Calculated properties

Task: estimate the GGA-PBEsol result for a neutral Mg-on-Si antisite in a sheet of MgO6Si2Sn (30-atom cell) (remark: doubtful).
Answer: electron affinity 4.53 eV

Q: What does r²SCAN give for intermetallic Ba2Sr3Ca4 (C2/m, monoclinic)?
A: The density of states within about 0.4 eV of the Fermi level is 1.298 states/eV per atom.

Task: estimate the MGGAC result for intermetallic LiScPdSn (F-43m, cubic).
Answer: mean electron effective mass 0.83 electron masses

Task: estimate the SevenNet-0 (machine-learned potential) result for C4GaO4Sc3Y4 (Pm, monoclinic).
Answer: shear modulus (Hill average) 55.58 GPa, Young's modulus (Hill average) 145.5 GPa, highest zone-centre vibration of the computed cell 601.9 cm⁻¹, energy of mixing from YScCO and YGaCO in the R-3m structure 9.729 meV/atom, Poisson's ratio (Hill average) 0.309 and longitudinal speed of sound in a polycrystal 6.638 km/s

Task: estimate the r2SCAN+SOC result for a neutral Pt monovacancy (site 3 of 4) in ordered PtGe0.5Si0.5 (Pmc21, orthorhombic) (32-atom cell).
Answer: density of states within about 0.4 eV of the Fermi level 0.259 states/eV per atom

Q: What does r²SCAN give for intermetallic La2Rh4GaSn3 (P-4m2, tetragonal)?
A: The density of states within about 0.4 eV of the Fermi level is 0.663 states/eV per atom.

Q: What does MACE-MPA-0+D3(BJ) (machine-learned potential) give for ordered Sr0.5Ca0.5ZrO3 (I-42m, tetragonal)?
A: The energy of mixing from SrZrO3 and CaZrO3 in the I4/mcm structure is -1.986 meV/atom.

Q: What does r²SCAN give for a neutral Ir-on-Rh antisite (next to 2 Ir and 10 Rh) in intermetallic IrRh8 (I4/mmm, tetragonal) (27-atom cell)?
A: The density of states within about 0.4 eV of the Fermi level is 1.239 states/eV per atom.